1. Cd5OTe4 (space group I-4m2), uniaxially strained by -3.6% along [001]: HSE06 hybrid DFT calculated Eg^dir 1.425 eV
2. Ge6SSe3Te2 (space group P3m1): HSE06 hybrid DFT calculated Eg^dir 0.902 eV, reciprocal of the direction-averaged inverse hole effective mass 0.419 m0
3. Sn3Si5 (space group Pmm2): GFN1-xTB (tight binding) cell volume per atom 25.5 Å^3/atom
4. V2Hf2SiGe (space group I4mm): DFT (PBEsol) E_f -0.71 eV/atom
5. NiSc2Cd (space group P4/mmm): MACE-MPA-0 (machine-learned potential) E_f -0.40 eV/atom
6. Sn3HfS6Se2 (space group P3m1), +3% biaxial strain in (10-10), no Poisson relaxation: HSE06+D3 calculated Eg^dir 1.768 eV, energy relative to the unstrained structure 9.816 meV atom⁻¹, mean in-plane stress σ∥ (positive = tensile) 2.014 GPa
7. MnHf2Mg2 (space group I4/mmm): r2SCAN meta-GGA cell volume per atom 19.7 Å^3/atom
8. Ba2Lu2O5 (space group Ima2): r2SCAN meta-GGA cell volume per atom 17.9 Å^3/atom
9. ZnSnPb2Se4 (space group Pm): HSE06 hybrid DFT cell volume per atom 32.0 Å^3/atom
10. CsLiZrF6 (space group P312): SG4 average electronic part of the relative permittivity 2.024, direction-averaged n(0) 1.423, birefringence Δn (ne − no) -0.004
11. V2MnSn5Si (space group C2), +3.6% biaxial strain in the (001) plane, other dimensions held: PBEsol+DMFT largest screened d-shell local moment in the paramagnetic phase 3.244 μB, largest equal-time local magnetic moment of any d shell 3.441 μB
12. FeSbTe (space group P21/c), uniaxially strained by +0.75% along [100]: HSE06 hybrid DFT (remark: doubtful) electron effective mass 0.95 m0